First-principles data

Calculations on a single molybdenum solute atom on a substitutional site 5.4 Å below the (100) surface of copper with RPBE on rescaled rev-vdW-DF2 geometries (remark: the same calculation in rev-vdW-DF2 missed its lab check on pure metals) yield an E_f(Mo_Cu) with respect to solid Mo and Cu of 1.69 eV.

Calculations on As in place of one N atom 2.4 Å below the N-terminated ε-TaN(10-11) surface with rev-vdW-DF2 (remark: this method missed its lab check on pure metals) yield a substitution energy (As taken from gaseous AsH3 minus 3/2 H2, N returned to gaseous NH3 minus 3/2 H2) of 4.44 eV and an energy change on moving the impurity to this site from an equivalent site 4.8 Å below the surface of -0.23 eV.

Calculations on N in place of one Ru atom 2.1 Å below the Al/Ru-terminated RuAl(110) surface (N relaxes off the site) with r2SCAN+rVV10 on rescaled rev-vdW-DF2 geometries (remark: the same calculation in rev-vdW-DF2 missed its lab check on pure metals; the slab may have a lower magnetic state) yield an E_form(N_Ru) with respect to NH₃(g) − 3/2 H₂(g) and solid Ru of 2.44 eV and an energy change on moving the impurity to this site from an equivalent site 4.2 Å below the surface of -0.50 eV.

With r2SCAN+rVV10 on rescaled rev-vdW-DF2 geometries, we obtain for the NiSi₂(111) slab with one S atom substituted at the Ni site 0.7 Å below its Si-terminated surface (S shifts off the site during geometry optimization) (remark: the same calculation in rev-vdW-DF2 missed its lab check on pure metals) a substitution energy E_sub with μ_S = E(H₂S) − E(H₂) in the gas phase and μ_Ni from FM bulk Ni of 1.03 eV and an energy change on moving the impurity to this site from an equivalent site 3.8 Å below the surface of -3.62 eV.

Calculations on substitutional Cl on one Si site 0.5 Å below the Si-terminated (112) surface of tetragonal WSi₂ (Cl shifts off the site during geometry optimization) with RPBE on rescaled rev-vdW-DF2 geometries (remark: the same calculation in rev-vdW-DF2 missed its lab check on pure metals; a whole plane shifted sideways, so it may depend on the slab's size; metastable, as the impurity lies lower away from the site) yield a substitution energy ΔE_sub (Cl source: HCl gas minus 0.5 H₂, Si sink: solid Si) of 0.06 eV and an energy change on moving the impurity to this site from an equivalent site 4.4 Å below the surface of -4.49 eV.

Calculations on a single copper solute atom on a substitutional site 1.8 Å below the (100) surface of iridium with RPBE on rescaled rev-vdW-DF2 geometries (remark: the same calculation in rev-vdW-DF2 missed its lab check on pure metals; the real surface reconstructs, unlike this one) yield an E_f(Cu_Ir) with respect to solid Cu and Ir of 0.53 eV and an energy change on moving the impurity to this site from an equivalent site 3.8 Å below the surface of 0.07 eV.

Calculations on a single rhodium solute atom on a substitutional site 4.4 Å below the (110) surface of molybdenum with rev-vdW-DF2 (remark: this method missed its lab check on pure metals) yield an E_f(Rh_Mo) with respect to solid Rh and Mo of 0.55 eV.

Calculations on W in place of one Sc atom in the top plane of the Sc-terminated ScSi(010) surface (axes c < a < b) with RPBE on rescaled rev-vdW-DF2 geometries (remark: the same calculation in rev-vdW-DF2 missed its lab check on pure metals) yield an E_f(W_Sc) with respect to solid W and Sc of 2.40 eV.

With RPBE on rescaled rev-vdW-DF2 geometries, we obtain for Al/Sc-terminated Al₃Sc(111) with one Sc atom 0.2 Å below the surface replaced by O (O shifts off the site during geometry optimization) (remark: the same calculation in rev-vdW-DF2 missed its lab check on pure metals; metastable, as a structure with a displaced host atom lies lower) a substitution energy ΔE_sub (O reservoir: H₂O gas minus H₂, Sc reservoir: solid Sc) of 0.91 eV and an energy change on moving the impurity to this site from an equivalent site 4.9 Å below the surface of -1.14 eV.

With BEEF-vdW on rescaled rev-vdW-DF2 geometries, we obtain for W substituting for one Mo atom at a depth of 1.1 Å in Si-terminated tetragonal MoSi₂(112) (remark: the same calculation in rev-vdW-DF2 missed its lab check on pure metals) an E_f(W_Mo) with respect to solid W and Mo of 0.50 eV and an energy change on moving the impurity to this site from an equivalent site 5.0 Å below the surface of 0.03 eV.

With r2SCAN+rVV10 on rescaled rev-vdW-DF2 geometries, we obtain for a single boron solute atom on a substitutional site 0.7 Å below the (101̄0) surface of ruthenium (remark: the same calculation in rev-vdW-DF2 missed its lab check on pure metals) an E_form(B_Ru) with respect to BH₃(g) − 3/2 H₂(g) and solid Ru of -0.23 eV and an energy change on moving the impurity to this site from an equivalent site 4.6 Å below the surface of -1.28 eV.

With r2SCAN+rVV10 on rescaled rev-vdW-DF2 geometries, we obtain for one Mo atom filling a single Ni vacancy 0.5 Å beneath the Ni/Si-terminated (111) facet of NiSi (axis convention b < a < c) (remark: the same calculation in rev-vdW-DF2 missed its lab check on pure metals) a formation energy of substitutional Mo on the Ni site, referenced to solid Mo and ferromagnetic solid Ni of 1.65 eV and an energy change on moving the impurity to this site from an equivalent site 4.0 Å below the surface of 0.12 eV.

With RPBE on rescaled rev-vdW-DF2 geometries, we obtain for B in place of one Pt atom 4.6 Å below the Pt(111) surface (B relaxes off the site) (remark: the same calculation in rev-vdW-DF2 missed its lab check on pure metals) an E_form(B_Pt) with respect to BH₃(g) − 3/2 H₂(g) and solid Pt of -1.00 eV.

Calculations on a single silicon solute atom on a substitutional site 2.4 Å below the (111) surface of aluminum with r2SCAN+rVV10 on rescaled rev-vdW-DF2 geometries (remark: the same calculation in rev-vdW-DF2 missed its lab check on pure metals) yield an E_f(Si_Al) with respect to solid Si and Al of 0.52 eV and an energy change on moving the impurity to this site from an equivalent site 4.7 Å below the surface of -0.03 eV.

With rev-vdW-DF2, we obtain for one As atom filling a single Al vacancy 2.2 Å beneath the Al/Rh-terminated (110) facet of RhAl (remark: this method missed its lab check on pure metals) an E_form(As_Al) with respect to AsH₃(g) − 3/2 H₂(g) and solid Al of 1.20 eV and an energy change on moving the impurity to this site from an equivalent site 4.3 Å below the surface of -0.57 eV.

With rev-vdW-DF2, we obtain for Al in place of one Si atom 2.6 Å below the Si/Ti-terminated Ti5Si3(0001) surface (remark: this method missed its lab check on pure metals) an E_f(Al_Si) with respect to solid Al and Si of 1.29 eV and an energy change on moving the impurity to this site from an equivalent site 5.1 Å below the surface of -0.07 eV.